Calculations on a neutral Pd monovacancy in Ga4PdSc (P21/m, monoclinic) (24 atoms per supercell, pure elements as reference) with r²SCAN yield a formation energy of 1.63 eV.
Calculations on PdTa8(100) (I4/mmm, tetragonal) (9.6 Å slab) with DFT-LDA yield a mean density of states in a window of roughly ±0.2 eV centred on EF of 1.103 states/eV per atom.
With r²SCAN, we obtain for Al2In3P4As (C2, monoclinic) an electron effective mass of 0.13 m_0.
With GGA-PBEsol, we obtain for a neutral Pd monovacancy in Pd3Ca2Si (R-3m, rhombohedral) (24 atoms per supercell, pure elements as reference) a formation energy of 2.08 eV.
Calculations on a free-standing 2D crystal of ordered PbS0.5Se0.5 with DFT-LDA (remark: doubtful) yield an IP of 4.69 eV.
Calculations on Ag2Te3(001) (Immm, orthorhombic) (5.0 Å slab) with HSE (remark: doubtful: it includes the strain energy of another functional's geometry) yield a surface energy σ of 0.30 J/m^2.
With GGA-PBEsol, we obtain for SnCdTlKTe4(010) (I222, orthorhombic) (12.6 Å slab) a conduction band minimum below the vacuum level of 4.28 eV.
Calculations on Se substituting for Te (6-fold site) in Nb3Te4 (P63/m, hexagonal) (1 out of 16) with r2SCAN+rVV10+SOC (remark: doubtful: it includes the strain energy of another functional's geometry) yield a ΔE_sub of -0.80 eV.
Calculations on Se substituting for S (site 2 of 3) in ordered PbS0.5Te0.5 (P1, triclinic) (1 out of 6) with HSE (remark: doubtful: it includes the strain energy of another functional's geometry) yield a ΔE_sub of -0.19 eV.
Calculations on FeBaO6I (P312, trigonal) with TASK (remark: not the ground state) yield a maximum site-projected spin moment of 4.238 μB.
With r²SCAN, we obtain for Sn2NbBa3O9 (P-3m1, trigonal) (remark: doubtful: the average over energy may be far from the value at the Fermi level itself, and can even change the other way) a mean density of states in a window of roughly ±0.4 eV centred on EF of 0.269 states/eV per atom.
With BLYP, we obtain for a neutral P-on-Ga antisite defect (site 7 of 8) in ordered GaP0.625Sb0.375 (Pm, monoclinic) (32 atoms per supercell, pure elements as reference) (remark: doubtful: it includes the strain energy of another functional's geometry) a formation energy of 1.62 eV.